Calculations on PtSSe (C2/m, no. 12) ((100) plane strained biaxially by +2.4%) with HSE06+D3(BJ) yield a calculated smallest direct gap of 1.393 eV, an energy difference ΔE with respect to the unstrained lattice of 15.24 meV/atom and an average in-plane stress (σxx + σyy)/2 (tensile > 0) of 4.998 GPa.

With mBEEF, we obtain for ZrGa2Al3 (P-4m2, no. 115) a calculated band gap Eg of 0.00 eV.

With DFT-LDA, we obtain for Pd2PtSn4 (C2/m, no. 12) a N(E) within ~0.4 eV of EF of 0.369 states/eV per atom.

With DFT (PBEsol), we obtain for MgYPd2 (Fm-3m, no. 225) a N(E) within ~0.2 eV of EF of 0.530 states/eV per atom, an average electron speed at the Fermi level of 6.667 10⁵ m/s, a GH of 25.10 GPa, an isotropic Young's modulus in the Voigt–Reuss–Hill (VRH) scheme of 69.47 GPa, a second-order elastic constant C11 of 125.2 GPa and a second-order elastic constant C12 of 86.78 GPa.

Calculations on TiTa4NbC6 (P3m1, no. 156) with r2SCAN meta-GGA yield a mean atomic volume of 11.0 A^3/atom.

Calculations on RhCu2In (P4/mmm, no. 123) with MACE-MPA-0 (machine-learned potential) yield a formation energy per atom of -0.15 eV/atom.

Calculations on hexagonal close-packed Ni (shear strain of +4.5% between the [1-100] and [11-20] directions) with DFT (PBEsol) yield a lowest Γ-point phonon frequency excluding acoustic modes (imaginary reported as negative) of 137.4 cm⁻¹.

With AM05+U, we obtain for Ce2O2Se (P-3m1, no. 164) (with the lattice vectors of Yb2O2Se) a calculated band gap Eg of 0.00 eV.

With r2SCAN meta-GGA, we obtain for CaCu2As2 (P-3m1, no. 164) a mean atomic volume of 19.1 A^3/atom.

With r2SCAN meta-GGA, we obtain for Lu2SnSe (R-3m, no. 166) a mean atomic volume of 25.6 A^3/atom.

Calculations on FrRb2I3 (P-3m1, no. 164) with DFT (PBEsol) yield a mean atomic volume of 51.8 A^3/atom.

With r2SCAN meta-GGA, we obtain for KAuS2 (P4/mbm, no. 127) a formation energy per atom of -0.71 eV/atom.